PBEsol run on cobalt digermanide in No. 164 finished: density of states within about 0.2 eV of the Fermi energy = 0.651 states/eV per atom, highest spin magnetic moment among all atomic sites = 0.000 Bohr magnetons
LDA run on ZrNiAl in No. 189 finished: density of states within about 0.2 eV of the Fermi energy = 0.516 states/eV per atom
PBEsol run on CoRuGeSi in No. 99 finished: density of states within about 0.2 eV of the Fermi energy = 0.714 states/eV per atom, average band velocity magnitude at E_F = 2.397 10⁵ m/s
PBEsol run on PdHg2Zn in No. 25, +1.5% biaxial strain parallel to (001) finished: density of states within about 0.2 eV of the Fermi energy = 0.343 states/eV per atom, mean in-plane stress (negative in compression) = 0.786 GPa
LDA run on AuInSn in No. 8, +3% biaxial strain parallel to (001) finished: density of states within about 0.2 eV of the Fermi energy = 0.337 states/eV per atom, strain energy per atom = 11.88 meV/atom, mean in-plane stress (negative in compression) = 2.929 GPa
PBEsol run on AuAgPb3 in No. 5, uniaxial [001] strain of -3% finished: density of states within about 0.2 eV of the Fermi energy = 0.425 states/eV per atom, strain energy per atom = 0.850 meV/atom, uniaxial stress σ (positive in tension) = -0.298 GPa
PBEsol run on Zr4Al2CN in No. 164, -1.2% biaxial strain parallel to (0001) finished: density of states within about 0.2 eV of the Fermi energy = 0.384 states/eV per atom, strain energy per atom = 4.093 meV/atom, mean in-plane stress (negative in compression) = -3.168 GPa
LDA run on elemental phosphorus in No. 64, +0.5% biaxial strain parallel to (010) finished: density of states within about 0.2 eV of the Fermi energy = 0.049 states/eV per atom, strain energy per atom = 0.342 meV/atom, mean in-plane stress (negative in compression) = 0.766 GPa
AM05 run on Ta2Nb3N5 in C2/m finished: density of states within about 0.2 eV of the Fermi energy = 0.392 states/eV per atom
PBE run on InGa3N3Sb in Pmm2, +1.6% uniaxial strain along [100] finished: density of states within about 0.2 eV of the Fermi energy = 0.135 states/eV per atom, strain energy per atom = 1.362 meV/atom, uniaxial stress σ (positive in tension) = 1.837 GPa
GFN1-xTB (tight binding) run on NbMoS2Se2 in No. 6 finished: density of states within about 0.2 eV of the Fermi energy = 0.671 states/eV per atom, VRH shear modulus G = 27.62 GPa, Young's modulus (Voigt–Reuss–Hill average) = 71.87 GPa, ν_VRH = 0.301
PBE run on A15 V3Pt in Pm-3n, +3% biaxial strain in the (110) plane, other dimensions held finished: density of states within about 0.2 eV of the Fermi energy = 1.474 states/eV per atom, mean in-plane stress (negative in compression) = 12.92 GPa
r2SCAN run on Hf3Ti3C4 in P3m1, at 8 GPa finished: density of states within about 0.2 eV of the Fermi energy = 0.367 states/eV per atom
LDA run on Zr2TiC in No. 194, (0001) plane strained biaxially by +1.6%, remaining dimensions unchanged finished: density of states within about 0.2 eV of the Fermi energy = 0.661 states/eV per atom
PBEsol run on HfMoN2 in No. 164 finished: density of states within about 0.2 eV of the Fermi energy = 0.288 states/eV per atom, VRH shear modulus G = 206.3 GPa, Young's modulus (Voigt–Reuss–Hill average) = 508.0 GPa, C11 = 505.4 GPa, C12 = 177.1 GPa, C13 = 193.1 GPa
PBE run on ScMo2Cr in P2/m, +2% biaxial strain in the (100) plane finished: density of states within about 0.2 eV of the Fermi energy = 1.070 states/eV per atom, average band velocity magnitude at E_F = 3.479 10⁵ m/s, strain energy per atom = 9.111 meV/atom, mean in-plane stress (negative in compression) = 4.537 GPa
LDA run on CdGa in No. 62 finished: density of states within about 0.2 eV of the Fermi energy = 0.355 states/eV per atom
r2SCAN run on Th3Ge2 in No. 127 finished: density of states within about 0.2 eV of the Fermi energy = 0.829 states/eV per atom
r²SCAN+rVV10 run on ReWSe2Te2 in No. 187 finished: density of states within about 0.2 eV of the Fermi energy = 0.375 states/eV per atom
PBE+D3(BJ)-ATM run on ordered Na0.5Li0.5Te in No. 156 (remark: doubtful) finished: density of states within about 0.2 eV of the Fermi energy = 0.063 states/eV per atom
PBEsol run on CoCrS2Br2, 2D form finished: density of states within about 0.2 eV of the Fermi energy = 0.224 states/eV per atom, DOS spin polarization near E_F = 29.46 %, highest spin magnetic moment among all atomic sites = 2.748 Bohr magnetons
PBE run on TaTiN2 in No. 187 finished: density of states within about 0.2 eV of the Fermi energy = 0.670 states/eV per atom, average band velocity magnitude at E_F = 2.471 10⁵ m/s
AM05 run on Fe in Fm-3m (remark: doubtful) finished: density of states within about 0.2 eV of the Fermi energy = 1.603 states/eV per atom, average band velocity magnitude at E_F = 3.771 10⁵ m/s
WC run on LiLaSb2 in P4/nmm, -0.75% biaxial strain in the (001) plane (remark: doubtful) finished: density of states within about 0.2 eV of the Fermi energy = 0.199 states/eV per atom
PBEsol run on epsilon-Ti2N in P42/mnm, -1.5% uniaxial strain along [100] finished: density of states within about 0.2 eV of the Fermi energy = 0.490 states/eV per atom
rev-vdW-DF2 run on CuP2VSe6 in C2 (remark: doubtful: the average over energy may be far from the value at the Fermi level itself, and can even change the other way) finished: density of states within about 0.2 eV of the Fermi energy = 0.484 states/eV per atom
PBE run on Ti3Mn3Sn2 in P-6m2 finished: density of states within about 0.2 eV of the Fermi energy = 1.038 states/eV per atom, DOS spin polarization near E_F = -23.50 %, highest spin magnetic moment among all atomic sites = 1.908 Bohr magnetons
PBEsol run on Sr2CuO4 in No. 139, uniaxial [001] strain of +3% (remark: doubtful) finished: density of states within about 0.2 eV of the Fermi energy = 0.352 states/eV per atom
PW91 run on palladium finished: density of states within about 0.2 eV of the Fermi energy = 2.241 states/eV per atom, average band velocity magnitude at E_F = 2.683 10⁵ m/s, VRH shear modulus G = 43.97 GPa, Young's modulus (Voigt–Reuss–Hill average) = 121.4 GPa, C11 = 197.7 GPa, C12 = 155.2 GPa; vs observed: shear modulus 43.44 GPa (fcc (A1)), Young's modulus 121 GPa, C11 221 GPa (fcc, single crystal), C12 176.1 GPa (fcc, 0 K)
PBE run on GePbCSn in No. 156, +1.5% biaxial strain parallel to (0001) (remark: doubtful) finished: density of states within about 0.2 eV of the Fermi energy = 0.236 states/eV per atom, average band velocity magnitude at E_F = 3.565 10⁵ m/s
vdW-DF run on fcc elemental tantalum finished: density of states within about 0.2 eV of the Fermi energy = 1.228 states/eV per atom, average band velocity magnitude at E_F = 5.570 10⁵ m/s
LDA run on AlVGe2 in No. 160 (remark: doubtful) finished: density of states within about 0.2 eV of the Fermi energy = 0.686 states/eV per atom